Simulation summary

compound, symmetry, system, functional, remark, result
Mo₃Al₈, No. 12, "Au_Mo (11-fold site), 16.7% Au doping", r2SCAN, -, lattice constant a 9.143 Å; lattice constant b 3.645 Å; lattice constant c 10.19 Å; change in volume per atom 1.149 %
Hf₂ZrTiSe₈, No. 1, "Sb_Se (site 4 of 8), substituted fraction x = 1/16", r2SCAN+D3(BJ), -, theoretical gap between filled and empty levels 0.000 eV
dehydroxylated pyrophyllite (Al₂Si₄O₁₁), -, "2D slab, 2-layer-thick film", HSE06+D3, -, theoretical smallest direct gap 6.221 eV
Cd₂OSe, No. 122, -, r2SCAN+D4, -, volume 21.3 Å³/atom
CuHfNS, R-3m, "P substituting for S, 1 in 8", r2SCAN+SOC, -, theoretical widest gap near the Fermi level 0.665 eV; theoretical gap between filled and empty levels 0.000 eV
In₇GaP₅As₃, No. 156, "neutral V_In (site 1 of 7), 48-atom host supercell, chemical potentials taken from the elemental phases", AM05, doubtful: it includes the strain energy of another functional's geometry, defect formation energy 3.85 eV
CaWO4, C2/c, "Re substituting for W, 1 in 4", HSE06, -, theoretical widest gap near the Fermi level 2.972 eV; theoretical gap between filled and empty levels 2.129 eV; net spin moment of the cell 1 μB
Ni2Si, Pmmn, "(010) surface, 5.6 Å film", r2SCAN, -, surface energy 2.08 J/m2
Ti₄Nb₃Pd, No. 47, "neutral V_Nb (14-fold site), supercell size: 32 atoms", r2SCAN+SOC, -, density of states within about 0.4 eV of the Fermi level 1.346 states/eV per atom
BaSi₂(101̄1) surface, No. 191, 17.3 Å slab, r2SCAN, doubtful: the reference from which the result counts may be unsound, surface energy 0.33 J/m2
RaPdO₂, No. 63, "Sr_Ra, 25% Sr doping", LDA, -, theoretical widest gap near the Fermi level 0.753 eV; theoretical gap between filled and empty levels 0.753 eV
La₂AlSi(010) surface, No. 38, 6.7 Å slab, HSE06, -, theoretical band gap 0.00 eV